Computed values

TbVO<sub>8</sub>Se<sub>2</sub> [P2<sub>1</sub>/m] by r2SCAN => mean Bader basin volume (Tb) 13.3 Å³, mean Bader basin volume (V) 6.7 Å³, mean Bader basin volume (Se) 14.2 Å³, mean Bader basin volume (O) 13.5 Å³